First-principles data

formula, system, method, remark, defect-induced initial-state Si 2p binding-energy shift averaged over 2 atoms 3.6 Å from the defect center [eV], defect-induced initial-state Si 2p binding-energy shift averaged over 2 atoms 3.7 Å from the defect center [eV], defect-induced initial-state Si 2p CLS of a single atom at 3.8 Å from the centre of the defect [eV], defect-induced initial-state Si 2p CLS of a single atom at 3.9 Å from the centre of the defect [eV], defect-induced initial-state Si 2p binding-energy shift averaged over 2 atoms 4.1 Å from the defect center [eV]
SiO2 on (001) silicon under 1.5% in-plane biaxial compression, "interstitial O (charge 0; 8.1 Å into the Si from the interface; nearest its centre are O at 0.0 Å, Si at 1.6 Å and Si at 1.6 Å) in a stack", PBEsol on HSE06 geometries, atoms' shifts narrowly missed their lab check; one small model of the interface, 0.05, 0.06, 0.06, 0.05, 0.05